Computed values

DFT-LDA predicts that trigonal KScMnCl$_{6}$ in P312, No. 149 has a largest atomic spin magnetic moment of 4.294 μB.